| Crystal | Space group | Functional | Remark | Γ-point frequency of the computational cell's topmost phonon branch [cm^-1] |
|---|---|---|---|---|
| ordered Ga$_{0.75}$Al$_{0.25}$P$_{0.5}$As$_{0.5}$ | Cm, No. 8 | GFN1-xTB (tight binding) | - | 380.6 |
| In$_2$GeS | I-42d, No. 122 | hybrid DFT (HSE06) | - | 246.6 |
| Sn$_2$AuCuSb$_2$ | P-4m2, No. 115 | hybrid DFT (HSE06) | doubtful | 129.1 |
| NbAlMg$_2$O$_6$ | Fm-3m, No. 225 | SevenNet-0 (machine-learned potential) | - | 973.9 |